Simulation summary

Formula; System; Method; Remark; Minimum Ir–Ir bond length [Å]; Longest Ir–Ir bond length [Å]; Ir–W bond length to the adsorbate [Å]
bare Ir(111) surface; "surface Ir atom (bonded to 9 Ir, and to W of the adsorbate; level with the adsorbate-free surface's top heavy atom) beside the adsorbed product of the step W(CO)6 → W(CO)5* + CO*, coverage 0.98 per nm²"; r2SCAN+rVV10; the product may have lower forms; 2.65; 2.82; 2.63